Calculations on monoclinic Sc2TaNbO8 (C2, no. 5) with HSE (remark: doubtful: it includes the strain energy of another functional's geometry) yield an energy of mixing from ScTaO4 and ScNbO4 in the C2/c structure of 0.335 meV/atom.